| compound | symmetry | case | theory | remark | result |
|---|---|---|---|---|---|
| BN | F-43m | B on N's site, charge 0, spin 1, about Cs symmetry | PBEsol on HSE06 geometries | the ground state is unsure | total boron spin population 1.45 electrons; total nitrogen spin population 0.55 electrons |
| 4H-SiC | P63mc | B on C's site next to interstitial F, 4H polytype, charge -1, spin 1/2, on the quasi-cubic site of C, about Cs symmetry | HSE06 hybrid DFT | this charge is never the stable one | total boron spin population 0.41 electrons; total carbon spin population 0.22 electrons; total fluorine spin population 0.11 electrons; total silicon spin population 0.26 electrons |
| HfSiO<sub>4</sub> | I4<sub>1</sub>/amd, #141 | H-B pair (H<sub>i</sub>–B<sub>Si</sub>), charge -1, spin 1/2, about C1 symmetry | PBEsol on HSE06 geometries | this charge is never the stable one | total boron spin population 0.39 electrons; total hydrogen spin population 0.00 electrons; total hafnium spin population 0.12 electrons; total oxygen spin population 0.35 electrons; total silicon spin population 0.14 electrons |
| alpha-quartz SiO2 | P3221 | B on Si's site next to interstitial Li, charge +1, spin 1/2, about C1 symmetry | HSE06 hybrid DFT | - | total boron spin population 0.00 electrons; total lithium spin population 0.00 electrons; total oxygen spin population 1.01 electrons; total silicon spin population -0.01 electrons |